silicon vacancy close to the Si(111)/SiO2 interface, 1.9 Å into the Si from interface 1, at a site bonded to 4 Si by TASK (remark: one site in one model; a metastable level in HSE06; a nearby site is lower; a lower state of another sort isn't counted; the same calculation in HSE06 missed its lab check) → E(0/-1) − E_V, with E_V of Si 0.97 eV